| formula | system | theory | remark | result |
|---|---|---|---|---|
| transition state 1 of the reaction in which water, aided by H2SO4, splits the Si–O bond of the SiO2 cluster model Si(OSiH3)(OH)2-OSiH3 in aqueous solution | 3 further explicit waters, etchant at 1 mol/L, its parts already together, associative path; at this point: Si-O forms | ωB97M-V/SMD//B3LYP-D4 | - | WBI of the Si–O bond to the leaving group 0.63; intrinsic atomic orbital partial charge on the central silicon atom 1.90 e; IAO partial charge of the leaving oxygen atom -1.01 e; Wiberg bond index of the forming Si–O bond 0.21 |
| first intermediate in the aqueous cleavage of the Si-O bond of Si(NHSiH3)(OSiH3)(OH)-OSiH3 (a cluster model of silicon oxynitride) by water (helped by H3PO4) | 3 further explicit waters, etchant at 1 mol/L, associative path; at this point: adduct | ωB97M-V/SMD//B3LYP-D4 | - | WBI of the Si–O bond to the leaving group 0.69; intrinsic atomic orbital partial charge on the central silicon atom 1.86 e; IAO partial charge of the leaving oxygen atom -1.01 e |
| third intermediate in the aqueous cleavage of the Si-O bond of SiF3-OSiH3 (a cluster model of SiO2) by water (helped by NH4⁺) | 3 further explicit waters, etchant at 1 mol/L, associative path; at this point: adduct | ωB97M-V/SMD//B3LYP-D4 | - | WBI of the Si–O bond to the leaving group 0.41; intrinsic atomic orbital partial charge on the central silicon atom 2.03 e; IAO partial charge of the leaving oxygen atom -0.86 e |
| third transition state in the aqueous cleavage of the Si-O bond of Si(OH)2F-OSiH3 (a cluster model of SiO2) by H2O2 (keeping its O-O bond) | 3 further explicit waters, etchant at 1 mol/L, associative path; at this point: Si-O breaks | ωB97M-V/SMD//B3LYP-D4 | - | WBI of the Si–O bond to the leaving group 0.19; intrinsic atomic orbital partial charge on the central silicon atom 1.96 e; IAO partial charge of the leaving oxygen atom -0.88 e |
| first transition state in the aqueous cleavage of the Si-O bond of Si-OH at a corner of the cage Si4O6, whose other corners bear H (a cluster model of SiO2) by HF | 3 further explicit waters, etchant at 1 mol/L, associative path; at this point: Si-F forms | ωB97M-V/SMD//B3LYP-D4 | - | WBI of the Si–O bond to the leaving group 0.82; intrinsic atomic orbital partial charge on the central silicon atom 1.91 e; IAO partial charge of the leaving oxygen atom -0.88 e; Wiberg bond index of the forming Si–F bond 0.16 |
| intermediate in the aqueous cleavage of the Si-O bond of Si(OH)3-OPO(OH)2 (a cluster model of phosphosilicate glass) by HF2⁻ | 3 further explicit waters, etchant at 1 mol/L, associative path; at this point: adduct | ωB97M-V/SMD//B3LYP-D4 | - | WBI of the Si–O bond to the leaving group 0.48; intrinsic atomic orbital partial charge on the central silicon atom 1.92 e; IAO partial charge of the leaving oxygen atom -0.98 e; Wiberg bond order of the new Si–F bond 0.49 |
| intermediate in the aqueous cleavage of the Si-O bond of Si(NH2)(OH)2-OSiH3 (a cluster model of silicon oxynitride) by water | 3 further explicit waters, in pure water, associative path; at this point: adduct | ωB97M-V/SMD//B3LYP-D4 | - | WBI of the Si–O bond to the leaving group 0.59; intrinsic atomic orbital partial charge on the central silicon atom 1.85 e; IAO partial charge of the leaving oxygen atom -1.04 e |
| second intermediate in the aqueous cleavage of the Si-O bond of SiF3-OPO(OH)2 (a cluster model of phosphosilicate glass) by HF2⁻ | 3 further explicit waters, etchant at 1 mol/L, associative path; at this point: adduct | ωB97M-V/SMD//B3LYP-D4 | - | WBI of the Si–O bond to the leaving group 0.62; intrinsic atomic orbital partial charge on the central silicon atom 2.02 e; IAO partial charge of the leaving oxygen atom -0.98 e |
| fourth transition state in the aqueous cleavage of the Si-O bond of Si(OSiH3)2F-OSiH3 (a cluster model of SiO2) by water (helped by H2PO4⁻) | 3 further explicit waters, etchant at 1 mol/L, associative path; at this point: Si-O breaks | ωB97M-V/SMD//B3LYP-D4 | - | WBI of the Si–O bond to the leaving group 0.20; intrinsic atomic orbital partial charge on the central silicon atom 1.95 e; IAO partial charge of the leaving oxygen atom -0.87 e |
| third intermediate in the aqueous cleavage of the Si-O bond of SiF3-OSi(CH3)3 (a cluster model of a silylated oxide or low-k film) by H3PO4 | 3 further explicit waters, etchant at 1 mol/L, associative path; at this point: adduct | ωB97M-V/SMD//B3LYP-D4 | - | WBI of the Si–O bond to the leaving group 0.44; intrinsic atomic orbital partial charge on the central silicon atom 1.96 e; IAO partial charge of the leaving oxygen atom -0.82 e |
| second intermediate in the aqueous cleavage of the Si-O bond of SiH(OH)2-OSiH3 (a cluster model of hydrogen silsesquioxane) by HF with H3O⁺ | 3 further explicit waters, etchant at 1 mol/L, its parts already together, associative path; at this point: adduct | ωB97M-V/SMD//B3LYP-D4 | - | WBI of the Si–O bond to the leaving group 0.31; intrinsic atomic orbital partial charge on the central silicon atom 1.70 e; IAO partial charge of the leaving oxygen atom -0.84 e; Wiberg bond order of the new Si–F bond 0.54 |
| third intermediate in the aqueous cleavage of the Si-O bond of Si(NH2)(OH)2-OSiH3 (a cluster model of silicon oxynitride) by acid hydrolysis with H3O⁺ | 3 further explicit waters, etchant at 1 mol/L, associative path; at this point: adduct | ωB97M-V/SMD//B3LYP-D4 | - | WBI of the Si–O bond to the leaving group 0.40; intrinsic atomic orbital partial charge on the central silicon atom 1.87 e; IAO partial charge of the leaving oxygen atom -0.85 e |
| transition state 2 for aqueous-phase rupture of the Si–O bond by F⁻ in a Si(OSiH3)2Cl-OSiH3 cluster representing SiO2 | 3 further explicit waters, etchant at 1 mol/L, associative path; at this point: Si-O breaks | ωB97M-V/SMD//B3LYP-D4 | - | WBI of the Si–O bond to the leaving group 0.10; intrinsic atomic orbital partial charge on the central silicon atom 1.81 e; IAO partial charge of the leaving oxygen atom -1.04 e |
| the first intermediate in the aqueous cleavage of the Si-O bond of Si(OH)F2-OSi(OH)3 (a cluster model of SiO2) by acid hydrolysis with H3O⁺ | 3 further explicit waters, etchant at 1 mol/L, associative path; at this point: adduct | ωB97M-V/SMD//B3LYP-D4 | - | WBI of the Si–O bond to the leaving group 0.69; intrinsic atomic orbital partial charge on the central silicon atom 2.01 e; IAO partial charge of the leaving oxygen atom -1.02 e |
| third transition state in the aqueous cleavage of the Si-O bond of Si(OH)3-OHf(OH)3 (a cluster model of a silicate of Hf) by water (helped by H3PO4) | 3 further explicit waters, etchant at 1 mol/L, associative path; at this point: Si-O breaks | ωB97M-V/SMD//B3LYP-D4 | - | WBI of the Si–O bond to the leaving group 0.21; intrinsic atomic orbital partial charge on the central silicon atom 1.91 e; IAO partial charge of the leaving oxygen atom -0.83 e |
| TS2 for Si–O bond cleavage in Si(OH)F2-OSiH3 (SiO2 cluster model) by aqueous HF2⁻ | no further explicit waters, etchant at 1 mol/L, associative path; at this point: Si-O breaks and H transfer | ωB97M-V/SMD//B3LYP-D4 | - | WBI of the Si–O bond to the leaving group 0.22; intrinsic atomic orbital partial charge on the central silicon atom 2.06 e; IAO partial charge of the leaving oxygen atom -0.90 e |
| second transition state in the aqueous cleavage of the Si-O bond of SiF2-O in the ring SiF2O(SiH2O)3 (a cluster model of SiO2) by HF with H3O⁺ | 3 further explicit waters, etchant at 1 mol/L, its parts already together, associative path; at this point: H transfer | ωB97M-V/SMD//B3LYP-D4 | - | WBI of the Si–O bond to the leaving group 0.71; intrinsic atomic orbital partial charge on the central silicon atom 2.02 e; IAO partial charge of the leaving oxygen atom -1.02 e |
| first intermediate in the aqueous cleavage of the Si-O bond of SiF3-OSi(OH)3 (a cluster model of SiO2) by water (helped by H3PO4) | 3 further explicit waters, etchant at 1 mol/L, associative path; at this point: adduct | ωB97M-V/SMD//B3LYP-D4 | - | WBI of the Si–O bond to the leaving group 0.71; intrinsic atomic orbital partial charge on the central silicon atom 2.05 e; IAO partial charge of the leaving oxygen atom -1.02 e |
| the third transition state in the aqueous cleavage of the Si-O bond of Si(OH)-O at a corner of the prism Si6O9, on the edge between its two triangles, whose other corners bear H (a cluster model of SiO2) by HF | 3 further explicit waters, etchant at 1 mol/L, associative path; at this point: Si-O breaks | ωB97M-V/SMD//B3LYP-D4 | - | WBI of the Si–O bond to the leaving group 0.27; intrinsic atomic orbital partial charge on the central silicon atom 1.94 e; IAO partial charge of the leaving oxygen atom -0.86 e |
| first transition state in the aqueous cleavage of the Si-O bond of Si(CH3)-O at a corner of the cage Si4O6, whose other corners bear H (a cluster model of a low-k organosilicate) by HF2⁻ | 3 further explicit waters, etchant at 1 mol/L, associative path; at this point: Si-F forms | ωB97M-V/SMD//B3LYP-D4 | - | WBI of the Si–O bond to the leaving group 0.68; intrinsic atomic orbital partial charge on the central silicon atom 1.77 e; IAO partial charge of the leaving oxygen atom -1.00 e; Wiberg bond index of the forming Si–F bond 0.21 |
| the third transition state in the aqueous cleavage of the Si-O bond of SiF2-O in the ring SiF2O(SiH2O)3 (a cluster model of SiO2) by HF with H3O⁺ | 3 further explicit waters, etchant at 1 mol/L, its parts already together, associative path; at this point: Si-O breaks | ωB97M-V/SMD//B3LYP-D4 | - | WBI of the Si–O bond to the leaving group 0.24; intrinsic atomic orbital partial charge on the central silicon atom 2.06 e; IAO partial charge of the leaving oxygen atom -0.86 e |
| the second transition state in the aqueous cleavage of the Si-O bond of Si(CH3)-O at a corner of the cage Si4O6, whose other corners bear H (a cluster model of a low-k organosilicate) by HF with H3O⁺ | 3 further explicit waters, etchant at 1 mol/L, its parts already together, associative path; at this point: Si-O breaks and 2 H transfers | ωB97M-V/SMD//B3LYP-D4 | - | WBI of the Si–O bond to the leaving group 0.42; intrinsic atomic orbital partial charge on the central silicon atom 1.79 e; IAO partial charge of the leaving oxygen atom -1.02 e |
| second transition state in the aqueous cleavage of the Si-O bond of Si(OSiH3)2F-OSiH3 (a cluster model of SiO2) by HO2⁻ (keeping its O-O bond) | 3 further explicit waters, etchant at 1 mol/L, associative path; at this point: Si-O breaks and H transfer | ωB97M-V/SMD//B3LYP-D4 | - | WBI of the Si–O bond to the leaving group 0.13; intrinsic atomic orbital partial charge on the central silicon atom 1.95 e; IAO partial charge of the leaving oxygen atom -1.01 e |
| the second transition state in the aqueous cleavage of the Si-O bond of SiF3-OGe(OH)3 (a cluster model of SiGe's oxide) by OH⁻ | 3 further explicit waters, etchant at 1 mol/L, associative path; at this point: Si-O forms | ωB97M-V/SMD//B3LYP-D4 | - | WBI of the Si–O bond to the leaving group 0.59; intrinsic atomic orbital partial charge on the central silicon atom 1.98 e; IAO partial charge of the leaving oxygen atom -0.97 e; Wiberg bond index of the forming Si–O bond 0.08 |
| first intermediate in the aqueous cleavage of the Si-O bond of Si(OH)3-OB(OH)3⁻ (a cluster model of borosilicate glass) by water (helped by H3PO4) | 3 further explicit waters, etchant at 1 mol/L, associative path; at this point: adduct | ωB97M-V/SMD//B3LYP-D4 | - | WBI of the Si–O bond to the leaving group 0.51; intrinsic atomic orbital partial charge on the central silicon atom 1.89 e; IAO partial charge of the leaving oxygen atom -0.74 e |
| the third transition state in the aqueous cleavage of the Si-O bond of SiF3-OGe(OH)3 (a cluster model of SiGe's oxide) by acid hydrolysis with H3O⁺ | 3 further explicit waters, etchant at 1 mol/L, associative path; at this point: H transfer | ωB97M-V/SMD//B3LYP-D4 | - | WBI of the Si–O bond to the leaving group 0.46; intrinsic atomic orbital partial charge on the central silicon atom 2.04 e; IAO partial charge of the leaving oxygen atom -0.86 e |
| first transition state in the aqueous cleavage of the Si-O bond of Si(OH)3-OAl(OH)3⁻ (a cluster model of a silicate of Al) by HF | 3 further explicit waters, etchant at 1 mol/L, associative path; at this point: Si-F forms | ωB97M-V/SMD//B3LYP-D4 | - | WBI of the Si–O bond to the leaving group 0.78; intrinsic atomic orbital partial charge on the central silicon atom 1.90 e; IAO partial charge of the leaving oxygen atom -1.07 e; Wiberg bond index of the forming Si–F bond 0.23 |
| second intermediate in the aqueous cleavage of the Si-O bond of Si(OH)3-OAl(OH)3⁻ (a cluster model of a silicate of Al) by HF2⁻ | 3 further explicit waters, etchant at 1 mol/L, associative path; at this point: adduct | ωB97M-V/SMD//B3LYP-D4 | continuum solvation is poor at so high a charge | WBI of the Si–O bond to the leaving group 0.42; intrinsic atomic orbital partial charge on the central silicon atom 1.91 e; IAO partial charge of the leaving oxygen atom -0.90 e; Wiberg bond order of the new Si–F bond 0.49 |
| third transition state in the aqueous cleavage of the Si-O bond of Si(OSi(OH)3)2F-OSi(OH)3 (a cluster model of SiO2) by water (helped by H3PO4) | 3 further explicit waters, etchant at 1 mol/L, associative path; at this point: H transfer | ωB97M-V/SMD//B3LYP-D4 | - | WBI of the Si–O bond to the leaving group 0.39; intrinsic atomic orbital partial charge on the central silicon atom 1.94 e; IAO partial charge of the leaving oxygen atom -0.92 e |
| intermediate minimum on the reaction profile for Si–O scission by the F⁻ anion in the water-solvated SiO2 model cluster Si(OSiH3)2(OCH3)-OSiH3 | 3 further explicit waters, etchant at 1 mol/L, associative path; at this point: adduct | ωB97M-V/SMD//B3LYP-D4 | - | WBI of the Si–O bond to the leaving group 0.65; intrinsic atomic orbital partial charge on the central silicon atom 1.87 e; IAO partial charge of the leaving oxygen atom -1.00 e; Wiberg bond order of the new Si–F bond 0.44 |
| first transition state in the aqueous cleavage of the Si-O bond of Si(OPO(OH)2)(OSiH3)2-OSiH3 (a cluster model of SiO2) by OH⁻ | 3 further explicit waters, etchant at 1 mol/L, associative path; at this point: Si-O forms and H transfer | ωB97M-V/SMD//B3LYP-D4 | - | WBI of the Si–O bond to the leaving group 0.55; intrinsic atomic orbital partial charge on the central silicon atom 1.86 e; IAO partial charge of the leaving oxygen atom -1.00 e; Wiberg bond index of the forming Si–O bond 0.46 |
| the fourth transition state in the aqueous cleavage of the Si-O bond of Si(OH)3-OGe(OH)3 (a cluster model of SiGe's oxide) by water | 3 further explicit waters, in pure water, associative path; at this point: Si-O breaks | ωB97M-V/SMD//B3LYP-D4 | - | WBI of the Si–O bond to the leaving group 0.18; intrinsic atomic orbital partial charge on the central silicon atom 1.92 e; IAO partial charge of the leaving oxygen atom -0.83 e |